Computed values

mBEEF run on Mn4NiCo3 (Im-3m, cubic) finished: E_f = -0.19 eV/atom
r2SCAN+rVV10 run on Au3Zr2Mg (P4/mmm, tetragonal) finished: E_f = -0.56 eV/atom
optB86b-vdW run on ordered Ge0.9Si0.1 (I-4, tetragonal) finished: E_f = 0.01 eV/atom
PET-OMAD-S (machine-learned potential) run on MgLiKSe2 (I-4m2, tetragonal) finished: E_f = -1.27 eV/atom